r²SCAN run on Fe3Al2Si3 [P-1, triclinic], aluminum-site zirconium (13-fold site), 1 in 8 (remark: doubtful) finished: ΔE_sub = 1.29 eV
BEEF-vdW run on GeCr2VSe2S4 [P1, triclinic] (remark: doubtful: it includes the strain energy of another functional's geometry) finished: heat of formation = -0.54 eV per atom
LDA run on Ni3InAl2, (110)-oriented slab, about 8 Å thick (on the ordered crystal's own axes) finished: workfunction = 4.85 eV
HSE06 run on tetragonal ZrO2, zirconium-site calcium, 1 in 16 finished: calculated maximum gap around the Fermi energy = 5.521 eV, calculated energy gap between occupied and unoccupied states = 0.000 eV; vs experiment: undoped ZrO2 (tetragonal, P42/nmc): band gap 5.8 eV
r²SCAN+rVV10 run on VMnAl2 [F-43m, cubic] (remark: doubtful) finished: electron band mass = 0.53 m_e
HSEsol+SOC run on SnAs [R3m, rhombohedral], two-dimensional crystal, 1 layer finished: IP = 5.69 eV
r²SCAN+D3(BJ) run on (100) ordered Cd0.2Zn0.8S surface [Imm2, orthorhombic], 7.7 Å film finished: E_surf = 0.66 J/m²
PET-OMat-S (machine-learned potential) run on BaPd5 [P6/mmm, hexagonal], barium-site lanthanum, 1 in 6 finished: ΔE_sub = -1.57 eV
EAM (force field) run on CoNiAg14 [Cmmm, orthorhombic] finished: bulk modulus = 112 GPa
PBEsol+DMFT run on Y3Fe2B2N3 [I4/mmm, tetragonal], neutral boron-site vacancy, 50-atom cell finished: largest lasting magnetic moment of any d shell in the paramagnetic regime = 1.731 Bohr magnetons, maximum equal-time d-shell moment = 2.327 Bohr magnetons
BEEF-vdW run on Nb3Si2 [P4/mbm, tetragonal], niobium-site iron (4-fold site), 16.7% Fe finished: mean density of states in a window of roughly ±0.4 eV centred on E_F = 0.636 states/eV per atom, spin polarisation in the vicinity of the Fermi level = -11.36 %, net μ_spin per cell = 2.193 Bohr magnetons, highest spin moment of any atom = 2.165 Bohr magnetons
vdW-DF3-opt2 run on BaYAgSe3 [Cmcm], (110) surface, 4.0 Å film (remark: doubtful: it includes the strain energy of another functional's geometry) finished: E_surf = 0.79 J/m²
PET-OMat-S (machine-learned potential) run on Ga19Pb2N9P12 [Cm, monoclinic], middle pair (remark: doubtful: the cells may differ in a second way, such as a distortion that only some of them made, so their differences needn't come from the stated change) finished: pair interaction energy (negative = attractive) = 0.008 eV
BEEF-vdW run on MnCu2Ni [P4/mmm, tetragonal] finished: V/N = 12.5 Å^3/atom
PBEsol run on MgCd2S3 [P3m1, trigonal], cadmium-site gallium (site 4 of 4), 1 in 12 finished: calculated maximum gap around the Fermi energy = 1.175 eV, calculated energy gap between occupied and unoccupied states = 0.000 eV
PBEsol run on (0001) Al4HfZr2C6 surface [R-3m, rhombohedral], 16.3 Å film (remark: doubtful) finished: workfunction = 4.24 eV
r²SCAN run on Fe3Al2Ge [P63/mmc], (10-10) surface, 4.2 Å film finished: magnetic moment = 1.29 μB/atom
PBEsol run on (100) RhPt2Zn surface [I4/mmm, tetragonal], 5.8 Å film finished: E_surf = 2.11 J/m²
TM run on TaMnPt2 [P4/mmm, tetragonal], tantalum-site niobium, 1 in 8 (remark: doubtful: it includes the strain energy of another functional's geometry) finished: ΔE_sub = 0.08 eV
r²SCAN+SOC run on Sr2TaN3 [C2/c, monoclinic] (remark: doubtful: it includes the strain energy of another functional's geometry) finished: heat of formation = -1.36 eV per atom
r²SCAN run on galena (PbS) [Fm-3m], Ir substituting for Pb, 1 in 16 (remark: doubtful) finished: net μ_spin per cell = 0.997 Bohr magnetons
r²SCAN run on ilmenite-type ZnSnO3, zinc-site calcium, 1 in 8 finished: ΔE_sub = -3.45 eV
PBEsol run on WRu2Ni [P4/mmm, tetragonal], neutral nitrogen interstitial defect, 32-atom cell finished: mean density of states in a window of roughly ±0.4 eV centred on E_F = 0.746 states/eV per atom
r²SCAN run on BaCu3O4 [Cmmm, orthorhombic], copper-site bismuth (site 2 of 2), 1 in 12 (remark: doubtful: the moment doesn't fit the electron count, so bands are partly filled on this k-mesh) finished: net μ_spin per cell = 3.6 Bohr magnetons, highest spin moment of any atom = 0.557 Bohr magnetons
LDA+U run on Mg2Ge3O8 [P63mc, hexagonal], magnesium-site copper (4-fold site), 1 in 4 finished: net μ_spin per cell = 1 Bohr magnetons, highest spin moment of any atom = 0.572 Bohr magnetons
PBEsol run on Ca2ScPt4Si3 [C222, orthorhombic], neutral oxygen interstitial defect, 30-atom cell (remark: doubtful: the average over energy may be far from the value at the Fermi level itself, and can even change the other way) finished: mean density of states in a window of roughly ±0.4 eV centred on E_F = 0.505 states/eV per atom
HSE06 run on MnPt2Ag [P2/m, monoclinic] finished: mean density of states in a window of roughly ±0.4 eV centred on E_F = 0.322 states/eV per atom, highest spin moment of any atom = 4.386 Bohr magnetons
HSE06 run on Sr2ZnGa4Ge3 [P-4m2, tetragonal] finished: mean density of states in a window of roughly ±0.4 eV centred on E_F = 0.242 states/eV per atom
r²SCAN run on (010) Ir2Sn3 surface [C2/c, monoclinic], 6.0 Å film finished: mean distance to the closest neighbouring atom = 2.553 angstrom, film thickness measured between the outermost atomic centers = 4.609 angstrom, shortest interatomic distance d_min = 2.543 angstrom
r²SCAN run on BeP2 [P21/c, monoclinic], neutral hydrogen interstitial defect, 24-atom cell, Be-rich finished: defect formation energy = 1.78 eV
PBEsol run on InGaP2 [P-4m2], Si substituting for Ga (site 3 of 3), 1 in 8 (remark: doubtful) finished: net μ_spin per cell = 0.082 Bohr magnetons, highest spin moment of any atom = 0.010 Bohr magnetons
HSEsol run on (110) PbClBr surface [Pnma, orthorhombic], 3.9 Å film finished: IP = 7.63 eV